Computed values

Ba2 O6 Sn1 Ti1 in P4/mmm / HSE06 / calculated band gap E_g 3.30 eV
C1 Mo1 N3 Ta1 V2 in P3m1, biaxial ε_∥ = -1.2%, (0001) plane / MACE-MPA-0 (machine-learned potential) / strain energy per atom 5.555 meV per atom / ⟨σ_∥⟩ (tension positive) -7.707 GPa
C1 Ge2 Sn3 in I-4m2, [110] axis strained uniaxially by +1.5% / PBEsol / a-axis lattice constant 4.069 Å / c 17.33 Å / ρ 5.946 g/cm^3 / nearest-neighbor distance averaged over all atoms 2.455 Å / min. Ge–1NN distance 2.587 Å / maximum distance from Ge to its first-shell neighbors 2.596 Å
C5 Ge1 Si6 in Cm / WC / calculated band gap E_g 0.00 eV
Co1 Fe2 in Fmmm, biaxial ε_∥ = -3%, (001) plane / PBEsol / electronic DOS in a window of about ±0.2 eV centered on the Fermi energy 0.785 states/eV per atom / ⟨v_F⟩ 3.638 10⁵ m/s / DOS spin polarization near E_F -32.30 % / largest local magnetic moment (spin contribution) 2.450 μB
Nd1 S1 in Fm-3m, under uniaxial strain of +2.4% in the [001] direction, other dimensions fixed / PBEsol / net magnetization 1.84 μB/atom
Mn2Cu2GeSb in Pmm2 / PBEsol / maximum distance from Cu to its first-shell neighbors 2.755 Å
Ag1 Co1 Zr2 in Amm2 / PBE / volume 18.6 Å³/atom